When Al3As2Sb (P3m1) is calculated with LDA, the electron band mass is 0.19 m0.
When Li2Nb2O3Se3 (R3) is calculated with GGA-PBEsol (remark: doubtful: the gap is so narrow that the bands may be crossed or inverted), the calculated Eg is 0.1 eV.
When ScAlN2 (P4/mmm) is calculated with SevenNet-l3i5 (machine-learned potential), the B0 is 218 GPa.
When PtPbSeTe (P4/mmm) is calculated with PET-OMAD-S (machine-learned potential), the volume per atom is 24 Å³ per atom.
When In3GaAl2N6 (Cm) ((100) biaxial strain, ε = +2%) is calculated with GGA-PBE, the longest Al–X distance (X = first-shell neighbor) is 1.995 Å and the εzz (z normal to the (100) plane) is -1.632 %.
When TlNaH2O2 (Pm) is calculated with MACE-MPA-0 (machine-learned potential) (remark: doubtful: it relaxed to a cell whose proportions differ from the given one's by over 8%), the B0 is 8 GPa.
We ran LDA on Ga7AlN8 (Cm) (-1.5% uniaxial strain parallel to [010]) and found that its harmonic mean of the directional hole effective masses is 0.454 m0.
When β-tridymite SiO2 (P63/mmc) (+2.4% uniaxial strain along [11-20]) is calculated with LDA, the electron band mass is 0.60 m0. In experiments on SiO2 (amorphous), the electron mass is 0.5 m_e (film, tunnelling effective mass, thermally grown thin oxide, Fowler-Nordheim tunnelling).
When Li2FeNiO4 (I-4m2) ((110) biaxial strain, ε = -0.8%) is calculated with GGA-PBEsol, the net spin moment is 0.4 Bohr magnetons per atom.
We ran PET-OMat-S (machine-learned potential) on NaLiBa2As2 (P-62m) and found that its G_VRH is 14.41 GPa, its Young's modulus (Voigt–Reuss–Hill average) is 37.20 GPa, its elastic stiffness constant C11 is 39.23 GPa, its elastic stiffness constant C12 is 24.16 GPa, its elastic stiffness constant C13 is 19.88 GPa and its elastic stiffness constant C33 is 64.47 GPa.
We ran SevenNet-l3i5 (machine-learned potential) on BeCdSeTe (Amm2) and found that its volume per atom is 23 Å³ per atom.
When InSc3O6 (Cm) is calculated with RPBE (remark: doubtful: it includes the strain energy of another functional's geometry), the ΔEf is -2.8 eV per atom.
We ran PET-OMat-S (machine-learned potential) on Ga3AlIn2N6 (P31m) and found that its ΔEf is -0.5 eV per atom.
When Ga8Se5S3 (Cm) ((100) biaxial strain, ε = -3.6%) is calculated with r²SCAN+D3(BJ), the average in-plane normal stress (+ tensile, − compressive) is -5.580 GPa.
When Pt2Ni2SiGe3 (Pm) ((001) biaxial strain, ε = -2%) is calculated with GGA-PBEsol, the electronic DOS in a window of about ±0.2 eV centered on the Fermi energy is 0.368 states/eV per atom, the E_strained − E_unstrained is 9.009 meV per atom and the average in-plane normal stress (+ tensile, − compressive) is -5.028 GPa.
We ran optB88-vdW on RuCuAl4 (I422) (-0.5% uniaxial strain parallel to [110]) and found that its volume per atom is 16 Å³ per atom.
We ran GGA-PBEsol on InN (Pa-3) and found that its softest optical mode frequency at q = 0 (negative if unstable) is 73.74 1/cm.
We ran r²SCAN+rVV10 on SnHfS2Se2 (P3m1) (remark: doubtful: it includes the strain energy of another functional's geometry) and found that its ΔEf is -1.1 eV per atom.
When a nanosheet of GeBiSbTe4 is calculated with GGA-PBE, the ΔEf is -0.1 eV per atom.
When ScAuSn (F-43m) (keeping the LuAuSn lattice) is calculated with GGA-PBE, the G_VRH is 36.80 GPa, the Young's modulus (Voigt–Reuss–Hill average) is 92.49 GPa, the elastic stiffness constant C11 is 97.87 GPa, the elastic stiffness constant C12 is 46.01 GPa, the elastic stiffness constant C44 is 46.54 GPa and the ν_VRH is 0.257.
We ran GGA-PBE on W3Mn3B (Fd-3m) and found that its max. atomic spin moment ms is 0.880 Bohr magnetons.
We ran GFN1-xTB (tight binding) on NbW3Se8 (Imm2) and found that its electronic DOS in a window of about ±0.4 eV centered on the Fermi energy is 0.359 states/eV per atom.
When GaAl2AsSb2 (Pm) is calculated with GW (G0W0@PBEsol), the calculated Eg is 1.0 eV.
We ran GGA-PBEsol on In2Sn (Fm-3m) (on the lattice of Mg2Sn) and found that its calculated Eg is 0.0 eV.